Computed values

* LiMn2O2(AsO4) (P-1): r²SCAN+U ΔV/V0 on Li insertion (V0 = volume of the Li-free host) 5.4 %, average voltage for full Li extraction 3.89 V, average binding energy of the Li atoms 3.89 eV/atom, energy of the fully Li-extracted structure relative to competing phases 49 meV atom⁻¹, energy above hull after full Li removal 49 meV atom⁻¹
* LiCdVF6 (P-31c): r²SCAN+U ΔV/V0 on Li insertion (V0 = volume of the Li-free host) 0.4 %, average voltage for full Li extraction 4.17 V, average binding energy of the Li atoms 4.17 eV/atom, energy of the fully Li-extracted structure relative to competing phases -17 meV atom⁻¹, energy above hull after full Li removal -17 meV atom⁻¹
* LiMn(CO3)2 (P-1): r²SCAN+U ΔV/V0 on Li insertion (V0 = volume of the Li-free host) 2.8 %, average voltage for full Li extraction 4.52 V, average binding energy of the Li atoms 4.52 eV/atom, energy of the fully Li-extracted structure relative to competing phases 61 meV atom⁻¹, energy above hull after full Li removal 61 meV atom⁻¹
* LiMn2F7 (C2/c): r²SCAN+U ΔV/V0 on Li insertion (V0 = volume of the Li-free host) 3.3 %, average voltage for full Li extraction 5.36 V, average binding energy of the Li atoms 5.36 eV/atom, energy of the fully Li-extracted structure relative to competing phases -9 meV atom⁻¹, energy above hull after full Li removal -9 meV atom⁻¹
* LiFePO4 (Cmcm): r²SCAN+U ΔV/V0 on Li insertion (V0 = volume of the Li-free host) 9.1 %, average voltage for full Li extraction 3.30 V, average binding energy of the Li atoms 3.30 eV/atom, energy of the fully Li-extracted structure relative to competing phases -22 meV atom⁻¹, energy above hull after full Li removal -22 meV atom⁻¹
* Li3Co2(PO4)(P2O7) (P1), element: Li: r²SCAN+U ΔV/V0 on Li insertion (V0 = volume of the Li-free host) 12.7 %